Computed values

| formula | space group | case | functional | remark | result |
|---|---|---|---|---|---|
| Pd2Ni3GeSi3 | Amm2 | - | TASK | doubtful | D(E) averaged from about 0.2 eV below to about 0.2 eV above E_F 0.302 states/eV per atom |
| Pd2In3 | P-3m1 | -1% (10-10) biaxial strain | PBEsol | - | D(E) averaged from about 0.2 eV below to about 0.2 eV above E_F 0.286 states/eV per atom; average of the two in-plane principal stresses (tension taken as positive) -1.888 GPa |